First-principles data

- NaO4SiTb in #62: r2SCAN optical permittivity ε_opt 2.89, lowest optical phonon frequency 69 1/cm, maximum zone-center phonon frequency with LO-TO splitting 1060 1/cm, Reststrahlen band width (Re ε < 0) within 770–1250 cm⁻¹ 0 1/cm
- HoOCl in P4/nmm: r2SCAN optical permittivity ε_opt 4.04